Simulation summary

In1 Ni2 Pd1 Sb1 (space group No. 156), pressurized to 10 GPa by mBEEF => DOS within ~0.2 eV of EF 0.451 states/eV per atom
Co2 Ge1 Mn1 (space group No. 225), biaxially strained by -4.5% in the (001) plane by GGA-PBEsol => minimum optical phonon frequency ω_min at the Γ point (imaginary modes negative) 206.2 1/cm